DFT results

RbLuO2(11-20) slab in No. 194, film thickness 6.8 Å / HSE06 hybrid DFT / electron affinity (EA): 0.81 eV
Ca2Pt7CuP3 in I-4m2, neutral Pt vacancy (site 2 of 4), 26-atom cell / rev-vdW-DF2 / DOS near EF (about ±0.4 eV): 0.462 states/eV per atom
CaPtAuAl2 in P4/nmm / MVS / DOS near EF (about ±0.2 eV): 0.485 states/eV per atom
NiAuTe4 in P2/m, neutral Te vacancy (4-fold site), 24-atom cell / r2SCAN meta-GGA (remark: doubtful: the result may have an error that comes from the set-up or the analysis) / mean radial displacement of the defect's first coordination shell (positive outward): 0.197 angstrom
Y2Co2Zn in P4/mbm, Al substituting for Zn, 1 in 6 / r2SCAN meta-GGA / cell length a: 6.932 angstrom / unit-cell parameter c: 3.984 angstrom / average distance from the impurity site to the 4 nearest atoms: 2.665 angstrom / relative change in mean atomic volume: 4.847 %
MoZn3(111) slab in No. 221, film thickness 4.4 Å / r2SCAN meta-GGA / computed E_gap: 0.00 eV
Hg3ZnSe2Te2 in No. 6, neutral vacant zinc site (Va_Zn), 32-atom host supercell / r2SCAN meta-GGA / mean radial displacement of the defect's first coordination shell (positive outward): 0.034 angstrom / largest host-atom relaxation distance: 0.300 angstrom
Al2BAs3 in Imm2, (010) surface, 11.4 Å film / r2SCAN meta-GGA / E_vac − E_VBM: 4.83 eV
SrLaPt2As2(11-20) slab in No. 164, film thickness 4.3 Å / BEEF-vdW / computed E_gap: 0.00 eV
Sn4SiCGe4 in P1 / GFN1-xTB (tight binding) / enthalpy of mixing ΔH_mix from the I-4 end members Si5CGe4 and Sn5CGe4: -70.68 meV/atom
VRh5 in No. 65 / HSE06 hybrid DFT / DOS near EF (about ±0.2 eV): 0.519 states/eV per atom
Sr2Sn in Pnma, (001) surface, 15.0 Å film / DFT (PBEsol) / E_vac − E_VBM: 2.54 eV
La3RhPt2In3 in P31m, Pb substituting for In, 1 in 9 / HSE06 hybrid DFT / DOS near EF (about ±0.4 eV): 0.550 states/eV per atom
Zr3Ti5N8 in No. 22, substitutional phosphorus on the nitrogen site (P_N) (site 2 of 5), on 1 of 16 sublattice sites / optB86b-vdW / DOS near EF (about ±0.4 eV): 0.435 states/eV per atom
TiAlTa2C4 in No. 10, neutral antisite tantalum on the titanium sublattice (Ta_Ti), 32-atom host supercell / r2SCAN-L / DOS near EF (about ±0.4 eV): 0.246 states/eV per atom
Ti5Cu3Al2 in No. 156, neutral antisite aluminum on the titanium sublattice (Al_Ti) (site 4 of 5), 40-atom supercell, referenced to the pure elements / HSE06 hybrid DFT (remark: doubtful: it includes the strain energy of another functional's geometry) / formation energy E_f: -1.05 eV